Q: What does r2SCAN give for Ni_Ag in Ti₃AgCu₄ (space group #25) (1-in-4 replacement)?
A: The energy of substitution is -0.6 eV.

Task: estimate the SevenNet-0 (machine-learned potential) result for Ti₂Co₂In (space group #127).
Answer: lowest optical-branch frequency at the BZ center (negative for an imaginary mode) 74.52 1/cm

Q: What does r2SCAN give for Pd_Rh in Sr₆Rh₂Ag (space group #162) (x_Pd = 25%)?
A: The length of lattice vector a is 7.489 angstrom, the unit cell dimension c is 7.285 angstrom, the average bond length at the dopant site (6 nearest neighbors) is 3.023 angstrom and the relative change in volume per atom is 1.066 %.

Q: What does PET-MAD-S 1.6 (machine-learned potential) give for KRhSe₂ (space group #164)?
A: The volume per atom is 23 Å³ per atom.

Task: estimate the MS0 result for YbCeSe₃(110) surface (space group #63) (15.2 Å thick film) (remark: doubtful: the gap is so narrow that the bands may be crossed or inverted; 4f levels left out).
Answer: calculated direct band gap 0.018 eV

Task: estimate the PBEsol result for SnGeTe₂(010) surface (space group #8) (10.7 Å thick film).
Answer: mean nearest-neighbour distance 2.810 angstrom, geometric slab thickness excluding atomic radii 8.753 angstrom and min. internuclear distance 2.639 angstrom

Q: What does HSE12 give for the (010) surface of PbSnSTe (space group P21/m) (6.5 Å film)?
A: The calculated direct band gap is 1.262 eV.

Q: What does LDA give for Pt₆AlIn (space group #225)?
A: The DOS near EF (about ±0.4 eV) is 0.641 states/eV per atom.

Task: estimate the HSE06 result for WRh (space group #2).
Answer: DOS near EF (about ±0.4 eV) 0.604 states/eV per atom

Q: What does r2SCAN+SOC give for Pb_Zr in Zr₃O (space group #167) (1-in-24 replacement) (remark: doubtful: it includes the strain energy of another functional's geometry)?
A: The energy of substitution is 1.2 eV.

Task: estimate the r2SCAN result for SnSi₃CGe₃(112̄0) surface (space group #160) (9.6 Å thick film).
Answer: electron work function 4.8 eV

Task: estimate the MACE-MPA-0+D3(BJ) (machine-learned potential) result for CdIn2GeAs4 (space group I-42m).
Answer: B0 59 GPa

Q: What does HISS give for V_I (q = 0) (next to 3 Sr) in a sheet of Sr₂CaI₆ (supercell size: 45 atoms) (remark: doubtful)?
A: The electron affinity (EA) is 2.8 eV.

Q: What does HSE06 give for Au₆AgIn₃ (space group #11) (remark: doubtful: it includes the strain energy of another functional's geometry)?
A: The ΔHf is -0.1 eV atom⁻¹.

Task: estimate the optB88-vdW result for Mg₂Pd₂In₃ (space group #12).
Answer: calculated Eg 0.0 eV

Q: What does optPBE-vdW give for Ti₁₂FeCo₃ (space group #12) (remark: doubtful: it includes the strain energy of another functional's geometry)?
A: The energy relative to the composition-weighted average of Ti₃Fe and Ti₃Co in their Immm forms is 2.130 meV/atom.

Task: estimate the vdW-DF result for SrMgZn₂F₈(010) surface (space group #65) (7.0 Å thick film).
Answer: electron affinity (EA) 2.9 eV

Q: What does r2SCAN give for Hf2InN (space group R3m)?
A: The DOS near EF (about ±0.4 eV) is 0.347 states/eV per atom.

Task: estimate the LDA result for Ir₄Co(110) surface (space group #87) (8.4 Å thick film).
Answer: magnetic moment 0.3 μB/atom

Q: What does WC give for Ba₃Cu₄Sb₄ (space group #12) (remark: doubtful: it includes the strain energy of another functional's geometry)?
A: The ΔHf is -0.6 eV atom⁻¹.

Task: estimate the r2SCAN result for Rh2Pt (space group P-3m1).
Answer: DOS near EF (about ±0.4 eV) 1.475 states/eV per atom

Q: What does HSE06 give for the (11-20) surface of Li2BaSrSb2 (space group P-3m1) (7.2 Å film)?
A: The mean nearest-neighbour distance is 2.944 angstrom, the geometric slab thickness excluding atomic radii is 5.742 angstrom and the min. internuclear distance is 2.692 angstrom.

Q: What does TM give for InGaAsSb(110) surface (space group #99) (13.4 Å thick film) (remark: doubtful: it includes the strain energy of another functional's geometry)?
A: The E_surf is 0.4 J/m^2.

Q: What does r2SCAN0 give for As_Zn in zinc-blende ZnTe (1-in-27 replacement) (remark: doubtful)?
A: The total spin magnetic moment of the cell is 1 μ_B.